| Crystal | Case | Theory | Remark | Result |
|---|---|---|---|---|
| CH3C(CH2)NH2 adsorbed on Co(0001) | - | detailed balance with unit sticking on optB88-vdW//rev-vdW-DF2 | the same calculation in rev-vdW-DF2 missed its lab check on binding energies | log10(k_d/s⁻¹) for desorption at 200 °C 3.6; log10(k_d/s⁻¹) for desorption at 300 °C 6.2; log10(k_d/s⁻¹) for desorption at 400 °C 8.0 |
| aqueous deprotonation reaction [Pd(OH)3(H2O)3]⁺ → [Pd(OH)4(H2O)2] + H⁺ | - | DLPNO-CCSD(T)/CBS//B3LYP-D4 plus ωB97M-V/SMD solvation with no outer waters and a literature proton hydration energy | the same calculation in ωB97M-V/SMD missed its lab check; the method's mean absolute error on like measurements is 4.4 log units | acid dissociation constant (pKa) at 25 °C 3.3 |
| hydroxylated monoclinic ZrO2(-111), with 4.5 bridging OH per nm² | full inhibitor layer of butanal (bound by butanal + H* → C4H9O*), 1.33 nm² cell, 3.0 molecules per nm² | HSE06-D3(BJ)//r2SCAN+rVV10 | r2SCAN+rVV10 missed its lab check on layers' densities and losses | average reaction energy per molecule -1.57 eV; reaction energy of putting back the most weakly held molecule -1.47 eV |
| MoF5* + Al* → MoF4* + AlF* step on the (110) surface of Mo | - | harmonic transition-state theory on RPBE//rev-vdW-DF2 | only an estimate, as no saddle converged | base-10 logarithm of the per-site forward rate constant in s⁻¹ at 200 °C and unit coverages 7.1; base-10 logarithm of the per-site forward rate constant in s⁻¹ at 300 °C and unit coverages 8.0; base-10 logarithm of the per-site forward rate constant in s⁻¹ at 400 °C and unit coverages 8.7; common logarithm of the rate constant of the back reaction in s⁻¹ per site, at 300 °C and unit coverages -4.9 |
| NMe3 adsorbed on amorphous Al2O3 with 7.2 OH per nm² | coverage 0.90 per nm², intact | r2SCAN+rVV10 | one small patch, and a learned potential made the glass; the surface is metastable, as it has a lower form | Bader net charge on the adsorbed molecule or its fragments 0.02 e; adsorbate-induced shift of the vacuum level -0.57 eV |
| the reaction CNH* → CN* + H* on Al-terminated RuAl(100) | - | r2SCAN+rVV10//rev-vdW-DF2 | the same calculation in rev-vdW-DF2 missed its lab check; a much lower path may exist | activation energy from the adsorbed reactant 1.36 eV |
| amorphous InGaZnO_x (In/Ga/Zn molar ratio 2/2/1) | In atom (bonded to 5 O at 2.01 to 2.32 Å), defect-free, quenched sample 7 | HSE06 on r2SCAN geometries | such values missed their lab check, which had only other elements; a learned potential made the glass; the sign means little, as η is near 1 | quadrupole coupling constant C_Q of ¹¹⁵In -260 MHz |
| amorphous In-Zn-O with In:Zn = 1:3 | Zn atom (bonded to 4 O at 1.92 to 2.06 Å), defect-free, quenched sample 1 | LAK on r2SCAN geometries | such values missed their lab check; a learned potential made the glass | ⁶⁷Zn quadrupolar coupling constant C_Q 14.7 MHz |
| Ru(chd) adsorbed on Ru(0001) precovered with 1.9 C6H6 per nm² | 1.59 nm² cell, chd: 1,3-cyclohexadiene | rev-vdW-DF2 | this method missed its lab check on clean surfaces | E_form (ref. Ru(s), CH4(g), H2(g)) 5.96 eV |
| a Ge dangling bond (backed by three Ge) near the interface of GeO2 on Ge(001) | 1.5 Å into the Ge from interface 2, total charge 0, reaction: Ge• + H2 → Ge-H + H | LC-ωPBE + transition-state theory with a kT/h prefactor | one path at one site in one model; the released atom ends up bonded, not free; more than one step, with one saddle converged; not checked against measurements | order of magnitude, log10(k/s⁻¹), of the forward rate with zero-point vibrational energy correction at 125 °C -5.1; order of magnitude, log10(k/s⁻¹), of the forward rate with zero-point vibrational energy correction at 400 °C 2.5 |
| SiHMe(OEt)2 adsorbed on α-cristobalite SiO2(101) with 4.9 single silanols per nm² | coverage 0.61 per nm², intact | RPBE-D3//r2SCAN+rVV10 | the same calculation in r2SCAN+rVV10 missed its lab check | adsorbate binding energy E_b (more negative = stronger binding) -0.98 eV |
| magnesium oxide | cadmium at the magnesium position, neutral, 1e20 defects/cm³ | PBEsol (partly with r2SCAN force constants) + T-matrix and Boltzmann transport | the same calculation in r2SCAN missed its lab check | phonon thermal conductivity at 300 K with the defect's mass mismatch but unchanged force constants 44.1 W/m-K; lattice thermal conductivity at 300 K with defect scattering from force-constant changes only 48.6 W/m-K |